formula & space group & functional & magnetic moment [μB per atom] \\
\hline
Co$_9$Se$_6$S$_2$ & Fm-3m & r2SCAN & 0.0 \\